Calculated properties

* Sr2Ag2IrO6 in C2/m: r2SCAN hole mass (at 7° from [101]) 1.6 m_e, hole mass (along b) 2.1 m_e, hole mass (at 6° from [10−1]) 3.1 m_e